Computed values

crystal & symmetry & method & result \\
\hline
ScTiRh2 & I4/mmm & r2SCAN & calculated electronic band gap 0.00 eV \\
Ca2CrSbO6 & P21/c & PBE & calculated E$_{g}$^dir 0.94 eV \\
cubic RbNiCrF$_{6}$ & F$\bar{4}$3m & r2SCAN+U & maximum local magnetic moment 2.46 μ_B; saturation magnetisation μ_0M_s 0.47 T; ferromagnetic stabilization energy relative to the lowest competing magnetic order 12 meV per magnetic atom \\
monoclinic Ac$_{4}$Cu$_{3}$RhO$_{12}$ & C2/m & r2SCAN & E$_{form}$ -2.29 eV per atom \\